DFT results

- ThRh5As2 (Immm): r²SCAN share of the positive part of the expansion at 300 K that modes with a negative Grüneisen parameter cancel, by r2SCAN 0.00 %, mean linear thermal expansion at 300 K in the full quasi-harmonic approximation by r2SCAN 11.0 10⁻⁶/K, thermal stress on silicon for each kelvin (from the expansion by r2SCAN) 2.42 MPa/K
- K2Mg3SiP4 (Ibam), temperature: 900, bands: hse06, carriers: holes, doping: 19: strained cells' levels (r2SCAN, without spin-orbit coupling) holes' deformation potential 2.0 eV
- CaBeSe2 (Fdd2): HSE06 calculated least direct gap 3.14 eV, calculated band gap with spin-orbit coupling 3.08 eV
- hexagonal Nb5Ge3: Meep, on r2SCAN+rVV10 contrast of the mask's dense lines 95.0 %, mask's difference in best focus between two pitches 5.3 nm
- MgAg2Au3 (Cmmm), (151) surface: r²SCAN surface energy 0.98 J/m2
- Zr5In3C (P6_3/mcm), (10-10) surface: r²SCAN work function 4.55 eV
- BiAl2S4 (P4/nnc): DD-RSH-CAM with spin-orbit coupling calculated band gap 2.88 eV
- La5CoPb3 (P63/mcm): r²SCAN density 7.88 g/cm³, energy above competing phases 81 meV/atom, cohesive energy 4.24 eV/atom, states at Fermi level 0.47 per eV per atom
- MgGa2SiN4 (Pmn2_1), temperature: 300: Boltzmann equation in r2SCAN mean lattice thermal conductivity at 300 K by the Boltzmann equation in r2SCAN 76.64 W/(m K), lattice thermal conductivity in its worst direction at 300 K by the Boltzmann equation in r2SCAN 71.42 W/(m K), ratio of the best direction's lattice thermal conductivity to the worst's at 300 K by the Boltzmann equation in r2SCAN 1.13, mean width of the phonons, as a share of their frequency, in r2SCAN at 300 K 0.4 %, share of the lattice thermal conductivity that is tunnelling between modes at 300 K by the Boltzmann equation in r2SCAN 0.22 %
- ordered Hf0.8Zr0.2C (I4/m): anisotropic Eliashberg theory in r2SCAN superconducting temperature by anisotropic Eliashberg theory in r2SCAN 0.0 K
- ErSiO (R-3m), start: r²SCAN: G0W0@r2SCAN (remark: 4f levels left out) least direct gap by G0W0 from r2SCAN 1.75 eV, excess of the least direct gap over the band gap by G0W0 from r2SCAN 0.34 eV
- YZrN2 (R-3m): PBEsol phonon-limited resistivity at 300 K along the best direction 11.23 μΩ cm, ratio of the highest to the lowest resistivity by direction 1.12, phonon-limited resistivity at 77 K by Ziman's formula 0.67 μΩ cm, rise of the phonon-limited resistivity with temperature at 300 K 0.475 % per K, Drude lifetime of the electrons at 300 K 10.5 fs, plasma energy in PBEsol 6.21 eV
- BaTa4O6 (P4/mmm): r²SCAN volume 13.0 Å³/atom
- Ba4Co2O9 (P-3m1): r²SCAN (remark: the magnetic order is undecided) largest atomic moment 1.41 μB, magnetisation 0.00 T
- wurtz-stannite AgCd2GaS4: AMSET without the carriers' screening of phonons (r2SCAN's bands fitted to HSE06's, with spin-orbit coupling) mobility of electrons at 600 K by AMSET 79 cm²/(V s), peak power factor with electrons at 600 K by AMSET 3.5 μW/(cm K²), Seebeck coefficient with 10¹⁹ electrons per cm³ at 600 K by AMSET -183 μV/K, peak figure of merit with electrons at 600 K for an assumed lattice 0.18, mobility of electrons at 600 K by AMSET along the second-best axis 77 cm²/(V s), rate at which polar phonons scatter electrons in the pure crystal at 600 K 104.7 per ps
- ordered Sn0.25Ge0.25Si0.5 (I-42d): HSE06 lattice thermal conductivity in its best direction at 300 K by the Boltzmann equation in HSE06 59.17 W/(m K)
- ordered Mg0.8Cd0.2Se (P3m1), (10-10) surface: r²SCAN surface energy 0.47 J/m2
- CdIn2S4 (cadmium thioindate) (Fd-3m), (110) surface: r²SCAN (remark: may be polar) surface energy 0.59 J/m2
- BaNiTeO6 (P312): r2SCAN+U lattice thermal conductivity along a at 300 K by the Boltzmann equation in r2SCAN+U 10.90 W/(m K), lattice thermal conductivity along b at 300 K by the Boltzmann equation in r2SCAN+U 10.90 W/(m K), lattice thermal conductivity along c at 300 K by the Boltzmann equation in r2SCAN+U 5.27 W/(m K), lattice thermal conductivity in its best direction at 300 K by the Boltzmann equation in r2SCAN+U 10.90 W/(m K), free path beyond which half of the heat is carried at 300 K by the Boltzmann equation in r2SCAN+U 27.2 nm, mean lattice thermal conductivity with one isotope of each element at 300 K by the Boltzmann equation in r2SCAN+U 9.18 W/(m K)
- Hg2CdS3 (Cc): MPB, on r2SCAN+rVV10 with the gap of HSE06 least pitch of two waveguides at 1550 nm 1313 nm
- Y6P5 (C2/m): r²SCAN volume 24.5 Å³/atom
- Zn2VN3 (Cmc2_1): r²SCAN lattice thermal conductivity along c at 300 K by the Boltzmann equation in r2SCAN 28.62 W/(m K)
- Sr4In3 (R-3): r²SCAN shear modulus 16 GPa, Young's modulus 41 GPa
- α-copper indium selenide, temperature: 300: Boltzmann equation in the hybrid HSE06 mean lattice thermal conductivity at 300 K by the Boltzmann equation in HSE06 6.85 W/(m K), lattice thermal conductivity in its worst direction at 300 K by the Boltzmann equation in HSE06 6.64 W/(m K), ratio of the best direction's lattice thermal conductivity to the worst's at 300 K by the Boltzmann equation in HSE06 1.09, mean width of the phonons, as a share of their frequency, at 300 K by the Boltzmann equation in HSE06 3.12 %, share of the lattice thermal conductivity that is tunnelling between modes at 300 K by the Boltzmann equation in HSE06 1.84 % [experimental value: thermal conductivity 3.7 W/(m K) (chalcopyrite, 300 K)]